Simulation summary

Nd3Ga5O12 garnet by HSE06 (remark: 4f levels left out) => calculated least direct gap 4.95 eV
Be3SiAs2Te2 [P-4m2, #115] by HSE06 => calculated least direct gap 1.23 eV